Compound  Symmetry  Method  Remark  Result
BaAl₂GeO₆  R3̄  SevenNet-l3i5 (machine-learned potential)  -  C44 19.97 GPa; Hill-averaged Poisson ratio 0.294
HfNbMoS₆  R3  rVV10  not the ground state  C44 14.77 GPa; maximum atom-resolved spin moment 0.896 Bohr magnetons
delta-Ni₂Al₃  P3̄m1  PET-OMat-S (machine-learned potential)  -  C44 86.14 GPa; Hill-averaged Poisson ratio 0.237; longitudinal wave speed cL in a polycrystal 7.164 km/s; vt (polycrystal) 4.207 km/s; Debye temperature ΘD from the average sound velocity 578.8 K
K₅AuO₂Se  P4/mmm  MACE-MPA-0 (machine-learned potential)  -  C44 7.45 GPa; Hill-averaged Poisson ratio 0.286; longitudinal wave speed cL in a polycrystal 3.451 km/s; vt (polycrystal) 1.891 km/s; Debye temperature ΘD from the average sound velocity 204.2 K
Y₂Ni₄AlSi₃  P4̄m2  PET-OMat-S (machine-learned potential)  -  C44 77.43 GPa; Hill-averaged Poisson ratio 0.304; longitudinal wave speed cL in a polycrystal 6.045 km/s; vt (polycrystal) 3.208 km/s; Debye temperature ΘD from the average sound velocity 431.2 K
Cs2AgCuTe2  P-6m2  SevenNet-0 (machine-learned potential)  -  C44 6.04 GPa; Hill-averaged Poisson ratio 0.289; longitudinal wave speed cL in a polycrystal 2.482 km/s; vt (polycrystal) 1.352 km/s; Debye temperature ΘD from the average sound velocity 134.4 K
TaNbInSi  P3̄m1  MACE-MPA-0 (machine-learned potential)  -  C44 92.88 GPa; Hill-averaged Poisson ratio 0.341; longitudinal wave speed cL in a polycrystal 4.479 km/s; vt (polycrystal) 2.200 km/s; Debye temperature ΘD from the average sound velocity 275.1 K
Cr₆AgSe₈  R3̄  PET-OMat-S (machine-learned potential)  -  C44 36.56 GPa; Hill-averaged Poisson ratio 0.281; longitudinal wave speed cL in a polycrystal 4.148 km/s; vt (polycrystal) 2.291 km/s; Debye temperature ΘD from the average sound velocity 287.3 K